DFT results

Zr2Si (space group I4/mcm, #140), 0.2 at.% Zr-rich by r2SCAN + transition-state theory with r2SCAN vibrations (remark: this method missed its lab check on diffusion in compounds; a lower path may exist) -> prefactor of the net-transport (not tracer) diffusivity of whole formula units (in the basal plane) 2 cm²/s